Computed values

Zr3Hf6CsN12 in No. 12 was studied in r2SCAN meta-GGA, where its formation energy equals -1.72 eV per atom.
Ba3Ag2O5 in Cmcm was studied in r2SCAN meta-GGA, where its formation energy equals -1.86 eV per atom.
Within r2SCAN meta-GGA, Ni18SiSb17 in No. 8 is found to have a formation energy of -0.19 eV per atom.
GaCoTi4 in No. 124 (non-spin-polarized) was studied in r2SCAN meta-GGA, where its formation energy equals -0.26 eV per atom.
Within r2SCAN meta-GGA, Tl4Ca8FeTiTa10O39 in P1 is found to have a formation energy of -2.95 eV per atom.
Within r2SCAN meta-GGA, V2W3Sn in I4/mmm is found to have a formation energy of -0.05 eV per atom.
AlScBeZnO5 in No. 7 was studied in r2SCAN meta-GGA, where its formation energy equals -2.93 eV per atom.
Within r2SCAN meta-GGA, RbZr5Ta2N8 in R-3m is found to have a formation energy of -1.57 eV per atom.
Within r2SCAN+rVV10, Ca4(SH)(OH)7 in P3m1 is found to have a formation energy of -1.91 eV per atom.
Within r2SCAN meta-GGA, Cu2Ni9NbLi2Sb4 in No. 139 is found to have a formation energy of -0.22 eV per atom.
Ni13Th3B2 in No. 191 was studied in r2SCAN meta-GGA, where its formation energy equals -0.43 eV per atom.
Within GGA-PBEsol, ordered Hf0.5Zr0.5Ni3 in No. 225 is found to have a formation energy of -0.48 eV per atom.
Within r2SCAN meta-GGA, Al4NiFe2Mn in No. 166 is found to have a formation energy of -0.34 eV per atom.
Within r2SCAN+D4, niobium ditelluride in No. 167 is found to have a formation energy of -0.52 eV per atom.
L10 PtZn in P4/mmm was studied in r2SCAN meta-GGA, where its formation energy equals -0.63 eV per atom.
Rb2HfO3 in Cmcm was studied in r2SCAN+rVV10, where its formation energy equals -2.74 eV per atom.